Calculated properties

compound & space group & system & expt. & theory & remark & result \\
\hline
BaOs2P2 & I4/mmm & - & - & DFT (r2SCAN) & - & heat of formation -0.81 eV atom⁻¹ \\
CuCdAlTe3 & Cm & - & - & r2SCAN+rVV10 & - & average volume per atom 29.4 A^3/atom \\
MnAl30GeO48 & P1 & - & - & hybrid DFT (HSE06) & - & computed band gap E_g 4.24 eV \\
ScNi4Sn & F-43m & (110) surface, no spin & - & DFT (r2SCAN) & - & surface energy σ 1.77 J/m2 \\
Ac2TeSe2 & I-42d & - & - & DFT (r2SCAN) & - & density ρ 7.38 g/cc; energy above the lowest-energy combination of other phases 21 meV per atom; crystal binding energy relative to isolated atoms 5.08 eV atom⁻¹ \\
EuIn15Te7Se16I & P1 & - & - & r2SCANh & - & density ρ 4.79 g/cc; energy above the lowest-energy combination of other phases 33 meV per atom \\
rocksalt hafnium nitride & Fm-3m & neutral N vacancy defect (v_N), N-rich & - & DFT (r2SCAN) & - & ΔE_f 3.36 eV \\
In7Ga24IrO48 & P1 & - & - & hybrid DFT (HSE06) & - & computed band gap E_g 1.92 eV \\
ScZr4Te4 & I4/m & - & - & a learned potential, on a structure that the potential relaxed and DFT didn't & - & volume of the MLFF-optimized structure without DFT optimization 24.60 A^3/atom; formation energy from a machine-learning potential on its own relaxed structure without DFT relaxation -0.942 eV atom⁻¹; MLIP energy above competing phases (MLIP-relaxed structure, no DFT relaxation) 85 meV per atom \\
Cd2GeI6 & P-3m1 & - & - & r2SCAN+D4 & - & heat of formation -0.58 eV atom⁻¹ \\
VSbO4 (vanadium antimonate) & P21/c & - & - & r2SCAN+rVV10 & - & average volume per atom 15.1 A^3/atom \\
AuAlTe2 & I-42d & - & - & DFT (r2SCAN) & - & net magnetic moment μ 0.00 Bohr magnetons per atom \\
BaAl2Si2O8 & P21/c & (201) surface & - & DFT (r2SCAN) & - & surface energy σ 0.95 J/m2 \\
PtIn (20-1) surface & C2/m & - & - & DFT (r2SCAN) & - & surface energy σ 1.24 J/m2 \\
BaZn15S16 & Pm & - & - & r2SCANh & - & average volume per atom 20.6 A^3/atom \\
CaCoSc2SbI4 (11-20) surface & R3m & no spin & - & DFT (r2SCAN) & - & surface energy σ 0.51 J/m2 \\
HfTaB2C & R3m & - & - & DFT (r2SCAN) & - & heat of formation -0.86 eV atom⁻¹ \\
PdBi & P63/mmc & - & PdBi (orthorhombic, Cmc21): band gap 0 eV (a metal, no gap) & r2SCAN+rVV10 & - & computed band gap E_g 0.00 eV \\
LuCoScSbI2 & R3m & - & - & r2SCAN+rVV10 & - & average volume per atom 27.6 A^3/atom \\
KRu4Ga2Al3 & P4/nmm & - & - & r2SCAN+rVV10 & - & computed band gap E_g 0.00 eV \\
SrPbAl4O2(BO3)4 & P-1 & - & - & DFT (r2SCAN) & - & elongation of the crystal's equilibrium form 2.47; flatness of the equilibrium crystal shape 1.59; relative area of the most exposed facet family in the Wulff construction 47 %; area-averaged γ of the equilibrium crystal shape (ECS) 0.47 J/m2; energy of formation of a 5 nm nanocrystal -2.780 eV atom⁻¹; ECS sphericity 0.75 \\
MgGaI3 & Pnma & neutral Ga vacancy defect (v_Ga), Ga-rich & - & DFT (r2SCAN) & - & ΔE_f 0.74 eV \\
Na3LiBe4Sb4 & P-3m1 & - & - & HSE06+D3 & - & average volume per atom 19.6 A^3/atom \\
HfTiO4 & P21/c & - & HfTiO4 (Pbcn): density 7.21 g/cm³ & DFT (r2SCAN) & - & density ρ 7.52 g/cc; energy above the lowest-energy combination of other phases 47 meV per atom; crystal binding energy relative to isolated atoms 7.25 eV atom⁻¹ \\
LaO(O2) & Cmcm & - & - & DFT (r2SCAN) & - & average volume per atom 13.5 A^3/atom \\
ZrTaS4 & Pmc21 & - & - & r2SCAN+rVV10, harmonic & - & lowest zone-center optical phonon frequency from r2SCAN (imaginary modes shown as negative) 22 1/cm; highest Γ-point phonon frequency without LO-TO splitting (r2SCAN) 375 1/cm; lowest cell-doubling phonon frequency (r2SCAN, negative if imaginary) 15 1/cm; max. imag. phonon freq. (r2SCAN, listed as negative, 0 if none) 0 1/cm; maximum phonon wavenumber at the r2SCAN level 375 1/cm; mode-averaged phonon frequency ω_avg from the r2SCAN meta-GGA 225 1/cm \\
Sc4TaC4 & C2/m & element: C, hole: whole & - & r2SCAN, with a whole hole & may be 1 to 2 eV off in a magnet with no gap & C K-edge energy at the first inflection point (full core hole) 281.0 eV; position of the first C K-edge XANES peak (full core hole) 285.8 eV; position of the most intense feature in the carbon K-edge spectrum calculated with a full 1s hole 285.8 eV \\
GeWO4 & P21/c & - & - & DFT (r2SCAN) & - & net magnetic moment μ 0.00 Bohr magnetons per atom \\
In2TeSe2 & R3m & - & - & DFT (r2SCAN) & - & heat of formation -0.58 eV atom⁻¹ \\
TiGeO4 & I-4m2 & - & - & DFT (r2SCAN) & - & computed band gap E_g 2.83 eV \\
GdLuGaAlO6 (100) surface & P21 & - & - & band alignment (HSE06, as a correction to r2SCAN) & a learned potential puts a cut that couldn't be used 0.15 J/m² lower & conduction-band discontinuity ΔE_C with respect to GaN (HSE06 hybrid functional) 2.64 eV; E_v(GaN) − E_v at the HSE06 level 0.87 eV; HSE06 limiting barrier height from GaN at the most stable surface 0.87 eV \\
Ba2ZnTeO6 (111) surface & Fm-3m & against: water & - & band alignment (HSE06, as a correction to r2SCAN+rVV10) & about 1.4 eV more on a face of like energy & OER driving force of photogenerated holes at pH 7 from HSE06 0.52 eV \\